quartz (silicon dioxide) in P3221, substitutional C on the O site neighboring substitutional P on the Si site (CO–PSi), charge +1, spin 1, about C1 symmetry, nucleus: O with 1 P at 1.53 Å and 1 Si at 1.68 Å, 2.66 Å from the atom with the most spin | HSE06 | ¹⁷O isotropic hyperfine coupling constant: -9.18 MHz | axial component of the ¹⁷O hyperfine tensor, (A∥ − A_iso)/2: -4.08 MHz | oxygen-17 quadrupole coupling constant (QCC): -7.19 MHz | asymmetry parameter of the electric-field-gradient (EFG) tensor: 0.16 | spin density integrated over the atom's Voronoi cell: 0.053 electrons | spin-up minus spin-down s occupation in the atom's PAW sphere: 0.002 electrons